## tetragonal Ba3BN3 (P4/mmm)
r²SCAN0 results
calculated minimum direct band gap: 2.230 eV

## orthorhombic sodium aluminum indium hydride Na2AlInH8 (Amm2)
r²SCAN+D3(BJ)-ATM results
average ε∞: 2.885
long-wavelength refractive index n∞ averaged over polarisation directions: 1.699